At the r²SCAN level, a film of crystalline Ti₃MoN₄ on amorphous ZrO₂, interfacial oxygen 7 nm⁻² (remark: a learned potential made the glass) shows a work function of the parted electrode of 6.204 eV. At the HSE06 with spin–orbit coupling level, the interface of ZnMgTe (75% Zn) with InAs, coherently strained to (110)-oriented InAs shows a hole barrier from the first layer into the second of -0.238 eV, a calculated first layer's gap of 2.148 eV and a calculated second layer's gap of 0.300 eV. According to r2SCAN+rVV10, a film of orthorhombic RuSb₂ (110) on cubic ScNiBi (110) has a work of separation of 1.69 J/m², a shortest distance across of 2.40 Å and an interface dipole of 0.41 eV. According to r2SCAN+rVV10 with HSE06 band edges, orthorhombic Cu₃Al (001)/tetragonal Ga₂AsP (100) [zincblende (110)] (remark: this method failed a lab check: a barrier's change between two metals on one substrate) has an electron barrier of 1.01 eV and a hole barrier of 0.75 eV. At the r2SCAN+rVV10 level, Fm-3m Pd(110) on I-42d AgInTe2(110) (remark: this method failed a lab check: work of separation) shows a work of separation of 2.46 J/m². According to r2SCAN+rVV10, Pm-3m FeCo(110) on Fd-3m ZnCr2O4(110) (remark: this method failed a lab check: work of separation) has a work of separation of 2.03 J/m². According to r2SCAN+rVV10, a film of cubic Cs₂GeF₆ (111) on rhombohedral Sb₂Te₂Se (0001) has a work of separation of 0.17 J/m², a shortest distance across of 3.54 Å and an interface dipole of -0.26 eV. At the dielectric-dependent PBE0 level, amorphous La₀.₉Si₀.₁O₁.₅₅ deposited on Si (remark: a learned potential made the glass; this method failed its lab check) shows a calculated insulator gap of 5.441 eV. At the r2SCAN+rVV10 level, a film of rhombohedral Zr₃O (112̄3) on cubic BeTe (110) (remark: this method failed a lab check: work of separation) shows a work of separation of 1.64 J/m². According to HSE06, palladium substitution for cobalt at the CoSi₂(001)/Si₀.₅Ge₀.₅(001) interface (areal density 1.62 × 10¹⁴ cm⁻²) (remark: the contact is strongly strained; an idealized interface; the same calculation in r2SCAN failed its lab check) has an energy relative to the main interface site (in place of Co, in the third atomic layer of CoSi2) of 0.00 eV and an energy relative to the main interface site (in place of Co, in the interior of CoSi2) of -0.23 eV. At the r²SCAN level, ZrPd₃ in contact with AlGaN₂ (0001̄) shows an interface energy of 1.99 J/m². At the a dielectric-dependent hybrid with spin–orbit coupling level, the interface of PbHf₀.₅Ti₀.₅O₃ with BaZr₀.₅Ti₀.₅O₃, coherently strained to (001)-oriented BaZr₀.₅Ti₀.₅O₃ (remark: this method failed a lab check: barrier for electrons) shows an electron barrier from the first layer into the second of -0.041 eV.